First-principles data

Task: estimate the PBE+SOC result for hexagonal close-packed platinum.
Answer: density of states within about 0.2 eV of the Fermi level 1.579 states/eV per atom

Q: What does SCAN give for lanthanum hexaboride (LaB6) (Pm-3m, no. 221) (+1.5% strain along the [001] axis, no transverse cell relaxation)?
A: The density of states within about 0.2 eV of the Fermi level is 0.127 states/eV per atom, the energy relative to the unstrained cell is 3.338 meV/atom and the uniaxial stress, positive in tension is 7.153 GPa.